DFT results

Within vdW-DF-cx, AlGaIn6N6As2 in Cm (remark: doubtful: it includes the strain energy of another functional's geometry) is found to have an energy relative to the composition-weighted average of AlIn3N3As and GaIn3N3As in their Pm forms of -0.227 meV per atom.